{"compound": "Ag2Cu7", "space_group": "C2/m", "system": "(100) surface, 15.6 Å film", "method": "DFT-PBEsol", "surface energy [J m-2]": 1.53}
{"compound": "K2PbSn2Se4", "space_group": "No. 12", "system": "Ge-on-Sn substitution, 1/12 substitution", "method": "DFT-r2SCAN", "substitution energy E_sub [eV]": 0.39}
{"compound": "CoCu2Al2", "space_group": "I4/mmm", "method": "WC", "magnetic moment [μB per atom]": 0.29}
{"compound": "CuAlF6", "space_group": "No. 148", "system": "neutral vacant Cu site, 32-site supercell", "method": "RS-DDH", "theoretical largest eigenvalue gap in the neighborhood of the Fermi level [eV]": 1.298, "theoretical energy gap between occupied and unoccupied states [eV]": 0.000, "net spin magnetization integrated over the cell [μB]": 9, "maximum local spin moment [μB]": 1.265}
{"compound": "BaNiO2", "space_group": "No. 152", "method": "DFT-r2SCAN", "B_0 [GPa]": 94}
{"compound": "Sc2HfIn (110)", "space_group": "No. 123", "system": "6.9 Å thick layer", "method": "r2SCAN+SOC", "density of electronic states g(E) within roughly 0.2 eV on either side of the Fermi level [states/eV per atom]": 1.190}
{"compound": "Sc2AgGa", "space_group": "P4/mmm", "system": "(110) surface, 11.7 Å film", "method": "DFT (LDA)", "remark": "doubtful: it includes the strain energy of another functional's geometry", "surface energy [J m-2]": 1.43}
{"compound": "YAg7Al5", "space_group": "No. 5", "method": "DFT-HSE06", "density of electronic states g(E) within roughly 0.4 eV on either side of the Fermi level [states/eV per atom]": 0.247}